Computed values

yttrium zirconium germanide (YZrGe) (P4/nmm), (100)-oriented surface, 8.3 Å film / r2SCAN+SOC / near-Fermi-level density of states (DOS, window half-width ≈ 0.2 eV) 0.983 states/eV per atom
Ta3Ge2 (P4/mbm), neutral C interstitial, 30-atom cell / r2SCAN meta-GGA / largest displacement magnitude among host-lattice atoms 0.320 Å